Simulation summary

According to r2SCAN meta-GGA, Ge_Al-Sc_Al in wurtzite aluminum nitride (charge +1) (remark: such values missed their lab check) has an initial-state N 1s binding-energy shift from the perfect crystal (one atom 1.2 Å from the defect's centre) of 1.09 eV, an initial-state N 1s binding-energy shift from the perfect crystal (one atom 2.4 Å from the defect's centre) of 1.44 eV, an initial-state N 1s binding-energy shift from the perfect crystal (one atom 2.5 Å from the defect's centre) of 1.40 eV, an initial-state N 1s binding-energy shift from the perfect crystal (one atom 2.6 Å from the defect's centre, the lower in value of 2 sorts there) of 0.21 eV, an initial-state N 1s binding-energy shift from the perfect crystal (one atom 2.6 Å from the defect's centre, the higher in value of 2 sorts there) of 0.35 eV and an initial-state N 1s binding-energy shift from the perfect crystal (one atom 3.3 Å from the defect's centre) of 1.32 eV.